DFT results

r2SCAN+rVV10 gives a vacuum-separated Hf0.5Zr0.5O2 (001) slab containing 6 cation planes and constructed from the non-centrosymmetric orthorhombic structure (space group Pca2_1) (polar axis c, Hf and Zr in alternate planes, with 2 × (OH⁻ added on the positive face and H⁺ added on the negative face) per 26 Å² cell, faces named by its polarization as cut) (remark: not checked against measurements; the film left that phase as it relaxed, and what it became depends on the search) a mean bond length in cation layer 1 (counted from the polarization's positive face) of 2.115 Å, a mean bond length in cation layer 2 (counted from the polarization's positive face) of 2.130 Å, a mean bond length in cation layer 3 (counted from the polarization's positive face) of 2.133 Å, a mean bond length in cation layer 4 (counted from the polarization's positive face) of 2.133 Å, a mean bond length in cation layer 5 (counted from the polarization's positive face) of 2.130 Å and a mean bond length in cation layer 6 (counted from the polarization's positive face) of 2.115 Å.
r2SCAN+rVV10 predicts that a vacuum-separated HfO2 (111) slab containing 2 cation planes and constructed from the non-centrosymmetric orthorhombic structure (space group Pca2_1) (polar axis c, bare) (remark: not checked against measurements) has a mean bond length in cation layer 1 (counted from the polarization's positive face) of 2.107 Å and a mean bond length in cation layer 2 (counted from the polarization's positive face) of 2.103 Å.
r2SCAN+rVV10 predicts that a free-standing (010) film of 6 cation layers cut from monoclinic (P21/c) ZrO2 (at +1.5% biaxial strain, bare) (remark: not checked against measurements) has a mean bond length in cation layer 1 (counted from the surface, mean of both faces) of 2.106 Å, a mean bond length in cation layer 2 (counted from the surface, mean of both faces) of 2.157 Å and a mean bond length in cation layer 3 (counted from the surface, mean of both faces) of 2.145 Å.